[PBEsol] W2RuNi, (100)-oriented film, approximately 8 Å in thickness, {110}-oriented in the parent tetragonal frame, rhodium in place of the outermost nickel: average nearest-neighbor distance ⟨dNN⟩ = 2.619 Å, thickness t measured between outermost atomic centres = 5.746 Å, first-neighbor distance from a substitutional site to the film's host atoms = 2.678 Å
[PBEsol] FeCoSi in P-62m, (10-10) surface, 20.3 Å film: average nearest-neighbor distance ⟨dNN⟩ = 2.275 Å, geometric slab thickness excluding atomic radii = 18.78 Å, minimum interatomic distance = 2.213 Å
[r2SCAN] AuGa in Pnma, (100)-oriented surface, 12.1 Å thin film: average nearest-neighbor distance ⟨dNN⟩ = 2.600 Å, geometric slab thickness excluding atomic radii = 11.20 Å, minimum interatomic distance = 2.576 Å
[r2SCAN] TiCo3Al2 in Cmmm, (010)-oriented surface, 18.3 Å thin film: average nearest-neighbor distance ⟨dNN⟩ = 2.457 Å, geometric slab thickness excluding atomic radii = 16.53 Å, minimum interatomic distance = 2.401 Å
[r2SCAN] V7Mo2 in C2/m, (100)-oriented surface, 17.9 Å thin film: average nearest-neighbor distance ⟨dNN⟩ = 2.540 Å, geometric slab thickness excluding atomic radii = 16.30 Å, minimum interatomic distance = 2.455 Å
[HSE06] SrCa3Ge2 in Pmc2_1, (110)-oriented surface, 8.5 Å thin film: average nearest-neighbor distance ⟨dNN⟩ = 3.020 Å, geometric slab thickness excluding atomic radii = 7.493 Å, minimum interatomic distance = 2.951 Å
[r2SCAN] ZrAgAl in P-62m, (10-10)-oriented surface, 17.6 Å thin film: average nearest-neighbor distance ⟨dNN⟩ = 2.686 Å, geometric slab thickness excluding atomic radii = 16.11 Å, minimum interatomic distance = 2.581 Å
[PBEsol] KLi2Sb, (010) film, about 14 Å thick (on the ordered crystal's own axes), with Ag for the outermost Li: average nearest-neighbor distance ⟨dNN⟩ = 2.859 Å, thickness t measured between outermost atomic centres = 12.69 Å, first-neighbor distance from a substitutional site to the film's host atoms = 2.588 Å